Simulation summary

Compound, Symmetry, Case, Functional, Remark, Result
NbTa₂, P3̄m1, "(101̄0) facet, 16.1 Å thin film", WC, -, electronic density of states near the Fermi level (within about 0.2 eV) 1.415 states/eV per atom
Sr2N2Cl, C2/c, -, DFT (LDA), -, electronic density of states near the Fermi level (within about 0.2 eV) 0.456 states/eV per atom
BaNiSn, P213, "(110) surface, 9.7 Å film", DFT (PBEsol), -, electronic density of states near the Fermi level (within about 0.2 eV) 0.547 states/eV per atom
TaV2Co5, I4/mmm, "(100) surface, 5.4 Å film", DFT (r2SCAN), doubtful, electronic density of states near the Fermi level (within about 0.2 eV) 1.020 states/eV per atom; spin polarization near EF 0.00 %; largest single-site spin moment (m_max) 1.667 μ_B
SnAgAu₄, C2/m, -, HISS, -, electronic density of states near the Fermi level (within about 0.2 eV) 0.206 states/eV per atom
Al₄Ca, I4/mmm, "(1 0 0) facet, 6.4 Å thin film", HISS, -, electronic density of states near the Fermi level (within about 0.2 eV) 0.405 states/eV per atom
TaVSi, Pnma, "(001) surface, 11.8 Å film", r²SCAN+SOC, -, electronic density of states near the Fermi level (within about 0.2 eV) 0.573 states/eV per atom
Sn₂Pd₃Sc₂, R3m, "(112̄0) facet, 6.8 Å thin film", HISS, -, electronic density of states near the Fermi level (within about 0.2 eV) 0.383 states/eV per atom
Ga₂Co₂Ge, P3̄m1, "(101̄0) facet, 13.7 Å thin film", HISS+SOC, "doubtful: the cells may be in different spin or electronic states, so their differences needn't come from the stated change", electronic density of states near the Fermi level (within about 0.2 eV) 0.443 states/eV per atom
ZnAu₂PtSc₄, R3̄m, "(112̄0) facet, 7.0 Å thin film", hybrid DFT (HSE06), -, electronic density of states near the Fermi level (within about 0.2 eV) 0.624 states/eV per atom
V2Pd5, C2/c, "(001) surface, 3.5 Å film", DFT (r2SCAN), -, electronic density of states near the Fermi level (within about 0.2 eV) 0.753 states/eV per atom; spin polarization near EF 49.70 %; largest single-site spin moment (m_max) 2.129 μ_B
Cu₂PtFe, I4̄m2, "(1 0 0) facet, 7.4 Å thin film", vdW-DF-C09, -, electronic density of states near the Fermi level (within about 0.2 eV) 0.805 states/eV per atom; spin polarization near EF -66.62 %; largest single-site spin moment (m_max) 3.204 μ_B
Mo₄W₄Ta, -, "thin film exposing the (100) face, thickness ≈ 10 Å, indices referred to the ordered cell", hybrid DFT (HSE06), -, electronic density of states near the Fermi level (within about 0.2 eV) 0.569 states/eV per atom
TaRu3, -, "(0001) film, about 9 Å thick", DFT (LDA), -, electronic density of states near the Fermi level (within about 0.2 eV) 0.903 states/eV per atom
MoNi2Si3, R3m, -, DFT (PBEsol), -, electronic density of states near the Fermi level (within about 0.2 eV) 0.466 states/eV per atom; isotropic shear modulus μ (Hill approximation) 75.89 GPa; Young's modulus E in the Hill approximation 200.1 GPa; C11 269.8 GPa; C12 126.1 GPa; C13 143.8 GPa
Co₅Rh₂, R3̄m, "(112̄0) facet, 6.4 Å thin film", DFT (r2SCAN), -, electronic density of states near the Fermi level (within about 0.2 eV) 0.952 states/eV per atom; spin polarization near EF -58.19 %; largest single-site spin moment (m_max) 2.149 μ_B
Pt₄La₃Ge₂, C2/m, -, DFT (r2SCAN), -, electronic density of states near the Fermi level (within about 0.2 eV) 0.619 states/eV per atom
In₂CuLa, -, "thin film exposing the (001) face, slab thickness of about 11 Å, indexed in the ordered cell, In atoms nearest the surface replaced with Cd", DFT (PBEsol), -, electronic density of states near the Fermi level (within about 0.2 eV) 0.717 states/eV per atom
TiNbAu, P4/nmm, -, DFT (LDA), -, electronic density of states near the Fermi level (within about 0.2 eV) 0.936 states/eV per atom
Al₆NiTi, C2/m, -, DFT (r2SCAN), -, electronic density of states near the Fermi level (within about 0.2 eV) 0.377 states/eV per atom
Ag₃Au₂Y₃, P6̄2m, "(101̄0) facet, 19.1 Å thin film", r²SCAN+SOC, -, electronic density of states near the Fermi level (within about 0.2 eV) 0.615 states/eV per atom
Ta5Nb4Pd, P4/mmm, -, DFT (PBEsol), -, electronic density of states near the Fermi level (within about 0.2 eV) 1.054 states/eV per atom; isotropic shear modulus μ (Hill approximation) 54.15 GPa; Young's modulus E in the Hill approximation 149.0 GPa; C11 283.0 GPa; C12 166.6 GPa; C13 156.2 GPa
WNi3, I4/mmm, "(100) surface, 7.1 Å film", HISS+SOC, -, electronic density of states near the Fermi level (within about 0.2 eV) 0.404 states/eV per atom
Rh₅Nb, Cmmm, -, DFT (PBEsol), -, electronic density of states near the Fermi level (within about 0.2 eV) 0.805 states/eV per atom; isotropic shear modulus μ (Hill approximation) 157.2 GPa; Young's modulus E in the Hill approximation 397.5 GPa; ν (Hill average) 0.265; longitudinal sound speed in the polycrystalline material 6.399 km s⁻¹; polycrystalline transverse sound velocity 3.621 km s⁻¹